{"compound": "hydroxylated rutile SnO2(110), with 4.7 terminal OH and 4.7 bridging OH per nm²", "system": "reaction O-SnBr3* + H2O → O-SnBr2(OH)* + HBr (co-reactant's ligand exchange; following O-H* + SnBr4 → O-SnBr3* + HBr; the grafted Sn is bonded to one O and one OH of the surface), 1.29 nm² cell", "method": "r2SCAN+rVV10", "remark": "this method missed its lab check on barriers; sensitive to the slab's thickness", "barrier height referenced to the adsorbed state [eV]": 0.90, "apparent barrier referenced to separated reactants [eV]": 0.19, "reverse barrier from the adsorbed products [eV]": 0.04, "overall reaction barrier, maximum energy rise from any state to a subsequent state, including product desorption [eV]": 1.17}